We ran PBEsol on Ti12HfIn3 (Imm2) and found that its volume is 18 Å³ per atom.
We ran optPBE-vdW on VTe3 (vanadium telluride) (P21/m, monoclinic) and found that its volume is 28 Å³ per atom.
We ran MACE-MPA-0 (machine-learned potential) on Zr3NO (R-3, rhombohedral) and found that its volume is 15 Å³ per atom.
When ordered CaSn0.5Si0.5O3 (C2/m, monoclinic) is calculated with r2SCAN, the volume is 11 Å³ per atom.
When intermetallic Ir4CuAl2Ga (Fmm2, orthorhombic) is calculated with PBEsol, the volume is 13 Å³ per atom.
We ran LDA on MgHgPbSiP4 (I-4, tetragonal) and found that its volume is 23 Å³ per atom.
When ordered Ga0.5Al0.5P0.75As0.25 (P3m1, trigonal) is calculated with PBEsol, the volume is 21 Å³ per atom.
When BaAs (barium arsenide) (P-1, triclinic) is calculated with r2SCAN, the volume is 34 Å³ per atom.